DFT results

PBE run on PdAuAgSb (space group R-3m), at 5 GPa finished: lattice constant a = 4.663 Å, lattice constant c = 22.98 Å, density = 12.27 g/cm³, mean distance to the nearest neighbour = 2.847 Å, mean distance from the Sb site to its 8 nearest neighbours = 2.861 Å